C14 Laves phase TmRe2: theory against experiment

Lattice constant c: calculated: DFT-PBEsol 8.639 Å | measured: 8.761 Å (MgZn2 type (C14))
Lattice constant a: calculated: DFT-PBEsol 5.335 Å | measured: 5.359 Å (MgZn2 type (C14))